First-principles data

[GGA-PBEsol] SnSiO4 (P21, #4), +0.75% shear strain between [001] and [010]: conduction-band effective mass = 0.59 mₑ
[r²SCAN] orthorhombic FeS2, -1.5% biaxial strain in the (001) plane (remark: doubtful): conduction-band effective mass = 0.92 mₑ
[GGA-PBEsol] NaI (Fm-3m, #225): conduction-band effective mass = 0.26 mₑ
[revTPSS] YSc2In3N6 (C2/m, #12), +1.5% biaxial strain in the (010) plane: conduction-band effective mass = 0.19 mₑ
[r²SCAN] CuAlNF (P3m1, #156): conduction-band effective mass = 0.50 mₑ
[PBE+D3] MgZnAsI (P3m1, #156): conduction-band effective mass = 0.16 mₑ
[GFN1-xTB (tight binding)] TiO2(B) (C2/m, #12), -0.75% uniaxial strain along [010] (remark: doubtful): conduction-band effective mass = 2.42 mₑ [lab value: unstrained TiO2 (anatase, I41/amd): electron mass = 1 m_e (single crystal)]
[LDA] wurtzite GaP (P63mc, #186), +1.6% biaxial strain in the (10-10) plane, other dimensions held: conduction-band effective mass = 0.11 mₑ [lab value: GaP (F-43m): electron mass = 0.25 m_e (n-type, cyclotron mass, B along [100], pulsed-field cyclotron resonance)]
[GGA-PBEsol] B6AsSb5 (Cm): conduction-band effective mass = 0.31 mₑ
[GGA-PBEsol] Mg3ScGaO6 (R3m, #160), +0.75% shear strain between [1-100] and [0001]: conduction-band effective mass = 0.47 mₑ
[GGA-PBEsol] Ba2BiTaO6 (R-3, #148): conduction-band effective mass = 0.48 mₑ
[r2SCAN+D4] B2NP (Amm2, #38): conduction-band effective mass = 0.48 mₑ